First-principles data

Formula & Space group & Case & Functional & Remark & Result \\
\hline
L12 FePd3 & Pm-3m & -0.8% uniaxial strain along [110] & MEAM (force field) & - & strain energy per atom 0.414 meV per atom; σ (uniaxial, tension positive) -1.185 GPa \\
trigonal PbGe₃C₂ & P3m1, trigonal & -2.25% equibiaxial strain in (112̄0) & CHGNet 0.3.0 (machine-learned potential) & doubtful: it relaxed to a cell whose proportions differ from the given one's by over 8% & strain energy per atom 4.977 meV per atom; avg. in-plane stress (+ = tension) -1.832 GPa \\
tetragonal AgSr₅ & P4/mmm, tetragonal & +2% biaxial (100) strain at constant perpendicular cell length & PET-MAD-S 1.6 (machine-learned potential) & - & strain energy per atom 4.755 meV per atom; avg. in-plane stress (+ = tension) 0.794 GPa \\
orthorhombic Ge₂Si₂C & Imm2, orthorhombic & -2.4% equibiaxial strain in (100) & PET-OMat-S (machine-learned potential) & - & strain energy per atom 12.71 meV per atom; avg. in-plane stress (+ = tension) -4.911 GPa \\
trigonal Bi₂CN₂O₂ & P3̄m1, trigonal & +1.2% equibiaxial strain in (101̄0) & PET-OMat-S (machine-learned potential) & - & strain energy per atom 1.803 meV per atom; avg. in-plane stress (+ = tension) 1.486 GPa \\
orthorhombic Ni₆CrW & Pmm2, orthorhombic & +1% [010] uniaxial strain & SevenNet-0 (machine-learned potential) & - & strain energy per atom 0.779 meV per atom; σ (uniaxial, tension positive) 2.153 GPa \\
CoGe2 & Cmce & +1.5% biaxial strain in the (100) plane & MACE-MPA-0 (machine-learned potential) & - & strain energy per atom 4.723 meV per atom; avg. in-plane stress (+ = tension) 3.346 GPa \\
hexagonal Pd₃V & P6₃/mmc, hexagonal & +1.5% biaxial (0001) strain at constant perpendicular cell length & SevenNet-0 (machine-learned potential) & - & strain energy per atom 7.582 meV per atom; avg. in-plane stress (+ = tension) 5.260 GPa \\